Simulation summary

When L12 CrNi3 (space group No. 221) is calculated with rev-vdW-DF2, the net spin moment is 0.54 μB per atom.